First-principles data

hydroxylated α-quartz SiO2(10-10) with 7.6 vicinal Si–OH per nm², band of the Si-O stretch of O bonded to Hf and Si (mixed with the bend of OH bonded to Hf and Si; one mode per cell) at the reacting site after the step O-H* + HfCl4 → O-HfCl3* + HCl, slab model with a cell area of 1.3 nm² | DFT-PBEsol (remark: not checked against measurements; the product may have lower forms) | IR intensity per cell from the dynamic dipole normal to the surface: 160 km/mol